tetragonal KLi2PSe4 (space group I-42m) by r2SCAN -> electronic part of the relative permittivity at the r²SCAN level 4.59
rhombohedral Bi2SnTe4 (space group R-3m) by r2SCAN -> electronic part of the relative permittivity at the r²SCAN level 30.34
NaZnP (space group P4/nmm) by r2SCAN -> electronic part of the relative permittivity at the r²SCAN level 7.87
triclinic InGa7O12 (space group P-1) by r2SCAN -> electronic part of the relative permittivity at the r²SCAN level 3.81
beta-NaFeO2-type cadmium germanium nitride by r2SCAN -> electronic part of the relative permittivity at the r²SCAN level 6.10
orthorhombic In4SeS5 (space group Imma) by r2SCAN -> electronic part of the relative permittivity at the r²SCAN level 6.67
orthorhombic Mg2CdS3 (space group Cmc21) by r2SCAN -> electronic part of the relative permittivity at the r²SCAN level 4.23
BiZrO4 (space group P-1) by r2SCAN -> electronic part of the relative permittivity at the r²SCAN level 5.52
monoclinic Mg2CdTe3 (space group Cc) by r2SCAN -> electronic part of the relative permittivity at the r²SCAN level 5.64
monoclinic NaBa4B10O18ClF2 (space group P21/c) by r2SCAN -> electronic part of the relative permittivity at the r²SCAN level 2.73
monoclinic palladium sulfite (space group P21/m) by r2SCAN -> electronic part of the relative permittivity at the r²SCAN level 4.88
monoclinic Bi4Sb2S9 (space group C2/c) by r2SCAN -> electronic part of the relative permittivity at the r²SCAN level 10.02